First-principles data

ScxIn1−xN (x = 0.938) (Fm-3m, no. 225), random solid solution by DFT-r2SCAN => mixing enthalpy ΔH_mix 8.4 meV per atom, regular-solution coefficient of the mixing energy 0.291 eV per shared site, mass density 4.59 g/cc, relative volume of mixing ΔV_mix/V_Vegard 0.0 %
GaPoBr (P21/c, no. 14), vacancy on the Br sublattice by r²SCAN+rVV10 with HSE06 band edges => ZPL energy for hole capture by the 0 charge state 1.10 eV, Franck-Condon shift d_FC for capture of a hole by a center of charge 0 0.68 eV, ⟨ħω⟩ (h⁺ capture, initial q = 0) 12 meV, lower bound on the HR factor for hole capture at charge 0 56.8, crossing-point barrier for nonradiative multiphonon hole capture by the center in charge state 0 0.06 eV
Sr3Cr2O8 (R-3m), (01-15) surface, ending in O over 2 O by DFT-r2SCAN => outward relaxation of surface O atoms relative to the slab center -0.07 Å
La5CuTi2O7S5(100) surface (Pnma, no. 62), outermost layer S, subsurface O, from the bulk band edges by DFT-r2SCAN => valence band maximum below the vacuum level 4.76 eV
Lu3ScO6 (R-3, no. 148), F substitutional on O, 18f site at (0.03, 0.21, 0.4) by r²SCAN with HSE06 band edges => (+1/0) thermodynamic transition level above the valence band edge 5.11 eV, (+1/0) thermodynamic transition level below the conduction band edge 0.85 eV
NiSb2F12(001) surface (P-1, no. 2), outermost layer F, subsurface F, F and Sb, from the bulk band edges by r²SCAN+U+rVV10 => conduction band minimum below the vacuum level 5.91 eV
YSc3O6 (P21/m, no. 11), vacancy on the Y sublattice, defect formation energy minimized over growth conditions by r²SCAN with HSE06 band edges (remark: further charges may be stable) => formation energy (charge +1, Fermi level at VBM) 4.21 eV, formation energy (charge 0, Fermi level at VBM) 4.88 eV, formation energy (charge -1, Fermi level at VBM) 5.47 eV, formation energy (charge -2, Fermi level at VBM) 6.14 eV, formation energy (charge -3, Fermi level at VBM) 7.45 eV
TaON (C2/m), Co on Ta's site, site 4i at 0.19 0 0.8 by r²SCAN with HSE06 band edges => N_unpaired (q = -4) 2
Ca4NiO6(10-11) surface (R-3c, no. 167), outermost layer half a plane of Ni, subsurface O, from the bulk band edges by r²SCAN+U => conduction band minimum below the vacuum level 4.08 eV
CaGe2O5(010) surface (P-1, no. 2), outermost layer O, subsurface CaGeO, from the bulk band edges by DFT-HSE06 => valence band maximum below the vacuum level 7.84 eV
FeGa2Se4 (I-4), (001) surface, ending in half a plane of Ga over 2 Se by DFT-r2SCAN => surface energy σ 0.63 J/m²
monoclinic ZrO2, Y substitutional on Zr paired with a Sc substitutional on Zr by DFT-HSE06 (remark: the host may rearrange around Sc_Zr–Y_Zr(0)) => complex binding energy for Sc(Zr) (q = 0) + Y(Zr) (q = 0) → (Sc(Zr)-Y(Zr)) (q = 0) (energy cost of separating the pair) 1.36 eV